{"compound": "MgZn2Cd2HgTe6", "space_group": "Cm", "method": "r2SCAN", "calculated band gap [eV]": 1.16}
{"compound": "CrMo2CN2", "space_group": "P-6m2", "system": "(11-20) surface, 7.0 Å film", "method": "HSE06", "calculated band gap [eV]": 0.00}